{"formula": "bcc Mo Σ5 (310)[001] symmetrical tilt grain boundary with V impurity", "case": "Mo substitutional site, 2.1 Å off the boundary plane, 1 solute/0.78 nm²", "xc": "r2SCAN meta-GGA", "remark": "this method missed its lab check", "energy of the segregated solute minus that of the solute on a substitutional site in bulk Mo [eV]": 0.14}